{"compound": "ZrCuGa", "space_group": "P6̄m2", "system": "(112̄0) surface, film 6.2 angstroms in thickness", "method": "r2SCAN+D3(BJ)-ATM", "density of states within about 0.2 eV of the Fermi level [states/eV per atom]": 0.698}
{"compound": "La₂Pt₃NiGa₄", "space_group": "P4̄m2", "system": "neutral Ga interstitial, 30-atom supercell", "method": "DFT-r2SCAN", "largest shift of a host atom [Å]": 1.612}
{"compound": "BeCdSe2", "space_group": "Pmn21", "method": "DFT-PBEsol", "mean electron effective mass [m_e]": 0.15}
{"compound": "TiIr₂In", "space_group": "P4/mmm", "system": "neutral Ti-on-Ir antisite, 32 atoms per supercell, pure elements as reference", "method": "DFT-HSE06", "remark": "doubtful: it includes the strain energy of another functional's geometry", "formation energy [eV]": 1.36}
{"compound": "CrZnSF₅", "space_group": "P1", "system": "neutral vacancy on the F sublattice (site 8 of 10), 32-atom supercell", "method": "DFT-HSE06", "remark": "doubtful: a label or description may not fit the structure that was computed", "mean outward shift of the defect site's first shell of neighbours [Å]": 0.021}
{"compound": "ScAgCr₂O₈", "space_group": "I4̄m2", "system": "neutral vacancy on the O sublattice (2-fold site), 36-atom supercell", "method": "RS-DDH", "calculated gap between filled and empty levels [eV]": 1.772, "net spin moment of the cell [μB]": 2, "largest spin moment on one atom [μB]": 0.936}
{"compound": "La₁₃Zn₂", "space_group": "P1̄", "system": "Au substituting for Zn, on 1 of 4 sublattice sites", "method": "DFT-PBEsol", "density of states within about 0.4 eV of the Fermi level [states/eV per atom]": 1.370}
{"compound": "Ru", "space_group": "R-3m", "system": "(11-20) surface, 6.7 Å film", "method": "DFT-HSE06", "remark": "doubtful: it includes the strain energy of another functional's geometry", "surface energy [J/m2]": 3.57}
{"compound": "Al₅Se₈", "space_group": "F4̄3m", "system": "(001) surface, film 15.6 angstroms in thickness", "method": "DFT (LDA)", "work function [eV]": 5.61}
{"compound": "RbNaPb₂Sb₂", "space_group": "Cm", "method": "DFT-r2SCAN", "bulk modulus [GPa]": 21}
{"compound": "CoPt₄Ni₄", "space_group": "I4/mmm", "system": "Fe substituting for Ni, on 1 of 12 sublattice sites", "method": "DFT-r2SCAN", "lattice constant a [Å]": 7.974, "lattice constant c [Å]": 3.694, "mean distance from the doped site to its 12 nearest neighbours [Å]": 2.623, "change in volume per atom [%]": 0.297}
{"compound": "HfTiAsP", "space_group": "P6̄m2", "method": "PET-OMat-S (machine-learned potential)", "elastic constant C44 [GPa]": 123.0, "Poisson's ratio (Hill average)": 0.233}
{"compound": "MnIrCl₆", "space_group": "C2", "method": "DFT (LDA)", "remark": "doubtful: it includes the strain energy of another functional's geometry", "formation energy [eV/atom]": -0.88}
{"compound": "Cr2MoVN4", "space_group": "P-6m2", "system": "(11-20) surface, 4.1 Å film", "method": "DFT-PBEsol", "remark": "doubtful", "surface energy [J/m2]": 2.89}
{"compound": "Rh₄Co", "space_group": "C2/m", "system": "(001) surface, film 11.2 angstroms in thickness", "method": "DFT-r2SCAN", "mean distance to the nearest neighbour [Å]": 2.561, "distance between the film's outermost nuclei [Å]": 9.787, "shortest distance between two atoms [Å]": 2.515}
{"compound": "YRuSn₃", "space_group": "I4mm", "method": "DFT-r2SCAN", "lattice constant a [Å]": 4.696, "lattice constant c [Å]": 11.04}
{"compound": "ordered LaP₀.₅As₀.₅", "space_group": "R3̄m", "method": "DFT-PBEsol", "volume [Å³/atom]": 27.6}
{"compound": "Ru₂IrCuAl₂", "space_group": "P4/mmm", "method": "BLYP", "density of states within about 0.4 eV of the Fermi level [states/eV per atom]": 0.900}
{"compound": "TiWNi₂Si₂", "space_group": "P2₁/m", "system": "(010) surface, film 7.2 angstroms in thickness", "method": "HISS", "density of states within about 0.2 eV of the Fermi level [states/eV per atom]": 0.450}
{"compound": "Hf₃CSb", "space_group": "Cmcm", "system": "(100) surface, film 3.5 angstroms in thickness", "method": "DFT-HSE06", "work function [eV]": 3.40}
{"compound": "VW₂", "space_group": "I4/mmm", "system": "Mn substituting for vanadium, on 1 of 9 sublattice sites", "method": "DFT-PBEsol", "substitution energy [eV]": 0.53}
{"compound": "MoCrPt₁₄", "space_group": "P4/mmm", "system": "neutral vacancy on the Pt sublattice (site 2 of 5), 32 atoms per supercell, pure elements as reference", "method": "MACE-MPA-0 (machine-learned potential)", "formation energy [eV]": 0.84}
{"compound": "Ca2RhIn3", "space_group": "R-3m", "system": "Zr substituting for Ca, 1 in 8", "method": "DFT-r2SCAN", "density of states within about 0.4 eV of the Fermi level [states/eV per atom]": 0.517}
{"compound": "Au₄Cu", "space_group": "C2/m", "system": "neutral H interstitial defect, Au-rich environment, 30 atoms per supercell", "method": "PET-MAD-S 1.6 (machine-learned potential)", "remark": "doubtful: it relaxed to a cell whose proportions differ from the given one's by over 8%", "formation energy [eV]": 0.79}
{"compound": "Ti₃Mo₁₃", "space_group": "Amm2", "method": "r2SCAN+rVV10", "density of states within about 0.4 eV of the Fermi level [states/eV per atom]": 0.600}
{"compound": "Rb3LuF6", "space_group": "C2/m", "method": "PET-MAD-S 1.6 (machine-learned potential)", "remark": "without LO-TO splitting", "highest zone-center phonon frequency [cm-1]": 472}
{"compound": "Ag₃Cu", "space_group": "P6̄m2", "system": "(112̄0) surface, film 5.6 angstroms in thickness", "method": "DFT-HSE06", "density of states within about 0.2 eV of the Fermi level [states/eV per atom]": 0.315}
{"compound": "Zn₂MnPN₄", "space_group": "Fmm2", "system": "Si substituting for P, on 1 of 4 sublattice sites", "method": "DFT-PBEsol", "remark": "doubtful", "net spin moment of the cell [μB]": 0.263, "largest spin moment on one atom [μB]": 3.168}
{"compound": "Sr₂AgGa₃Al₄", "space_group": "P4̄m2", "method": "DFT (LDA)", "remark": "doubtful", "density of states within about 0.4 eV of the Fermi level [states/eV per atom]": 0.270}
{"compound": "Nb₂MoReSe₈", "space_group": "Pmm2", "system": "neutral Re-on-Nb antisite (site 2 of 2), 24 atoms per supercell, pure elements as reference", "method": "DFT-HSE06", "remark": "doubtful: it includes the strain energy of another functional's geometry", "formation energy [eV]": 1.06}
{"compound": "NbMo2RuN4", "space_group": "P3m1", "system": "neutral Ru vacancy, 32-atom cell, from the pure elements", "method": "SevenNet-l3i5 (machine-learned potential)", "formation energy [eV]": -1.11}
{"compound": "Hf₂Ti₂Al₃", "space_group": "Cmmm", "system": "neutral Al-on-Ti antisite, 28-atom supercell", "method": "DFT-PBEsol", "density of states within about 0.4 eV of the Fermi level [states/eV per atom]": 0.632}